## orthorhombic La$_{4}$O$_{4}$Se$_{3}$ (Amm2, No. 38)
r2SCAN results
highest polar longitudinal optical phonon frequency: 508 cm⁻¹

## hexagonal RbGe$_{3}$TaO$_{9}$ (P$\bar{6}$c2, No. 188)
r2SCAN results
highest polar longitudinal optical phonon frequency: 928 cm⁻¹

## monoclinic CoBr$_{2}$·2H$_{2}$O (C2/m, No. 12)
r2SCAN+U+rVV10 and PBEsol+U results
highest polar longitudinal optical phonon frequency: 3631 cm⁻¹

## NaEuAsS4 (Ama2)
PBEsol+U results
highest polar longitudinal optical phonon frequency: 414 cm⁻¹

## orthorhombic Gd$_{2}$GeO$_{5}$ (Pnma, No. 62)
r2SCAN and HSE06 results
highest polar longitudinal optical phonon frequency: 831 cm⁻¹

## monoclinic CuPt$_{2}$S$_{4}$ (P2/m, No. 10)
r2SCAN results
highest polar longitudinal optical phonon frequency: 365 cm⁻¹

## triclinic SrAl$_{2}$(P$_{2}$O$_{7}$)$_{2}$ (P$\bar{1}$, No. 2)
r2SCAN results
highest polar longitudinal optical phonon frequency: 1308 cm⁻¹

## orthorhombic RbNa$_{2}$BO$_{3}$ (Pmmn, No. 59)
r2SCAN results
highest polar longitudinal optical phonon frequency: 1328 cm⁻¹

## orthorhombic LaI$_{3}$ (Cmcm, No. 63)
r2SCAN and r2SCAN+rVV10 results
highest polar longitudinal optical phonon frequency: 160 cm⁻¹

## monoclinic Ca$_{2}$ZrVO$_{6}$ (P2$_{1}$/c, No. 14)
r2SCAN+U and HSE06 results
highest polar longitudinal optical phonon frequency: 787 cm⁻¹

## trigonal Mg$_{2}$ZnO$_{3}$ (P$\bar{3}$m1, No. 164)
r2SCAN results
highest polar longitudinal optical phonon frequency: 689 cm⁻¹

## triclinic CaCr(CO$_{3}$)$_{2}$ (P$\bar{1}$, No. 2)
r2SCAN+U and HSE06 results
highest polar longitudinal optical phonon frequency: 1618 cm⁻¹

## Ga2Te5 (Cc)
r2SCAN and r2SCAN+rVV10 results
highest polar longitudinal optical phonon frequency: 250 cm⁻¹

## tetragonal BaLuCuFeO$_{5}$ (P4mm, No. 99)
r2SCAN+U and HSE06 results
highest polar longitudinal optical phonon frequency: 683 cm⁻¹

## calcium sulfite hemihydrate (Ca$_{2}$(SO$_{3}$)$_{2}$·H$_{2}$O)
r2SCAN results
highest polar longitudinal optical phonon frequency: 3441 cm⁻¹

## CuZnPdO4 (Imma)
r2SCAN and HSE06 results
highest polar longitudinal optical phonon frequency: 660 cm⁻¹

## tetragonal Zn$_{2}$GeSe$_{4}$ (I$\bar{4}$, No. 82)
r2SCAN results
highest polar longitudinal optical phonon frequency: 299 cm⁻¹

## tetragonal barium tin tetrafluoride
r2SCAN and r2SCAN+rVV10 results
highest polar longitudinal optical phonon frequency: 460 cm⁻¹

## chalcopyrite CuBS$_{2}$
r2SCAN results
highest polar longitudinal optical phonon frequency: 683 cm⁻¹

## chopinite Mg3(PO4)2 (P21/c)
r2SCAN results
highest polar longitudinal optical phonon frequency: 1187 cm⁻¹

## tetragonal CaYON (P4/mmm, No. 123)
r2SCAN results
highest polar longitudinal optical phonon frequency: 571 cm⁻¹

## monoclinic AgNiF$_{5}$ (C2/c, No. 15)
r2SCAN+U and HSE06 results
highest polar longitudinal optical phonon frequency: 619 cm⁻¹

## monoclinic Ca$_{2}$CoHfO$_{6}$ (P2$_{1}$/c, No. 14)
r2SCAN+U and PBEsol+U results
highest polar longitudinal optical phonon frequency: 702 cm⁻¹

## trigonal SrIrTeO$_{6}$ (P312, No. 149)
r2SCAN and HSE06 results
highest polar longitudinal optical phonon frequency: 689 cm⁻¹